With DFT-PBE, we obtain for Pb3IF5 (P-6m2) a net moment of 0.0 μB per atom.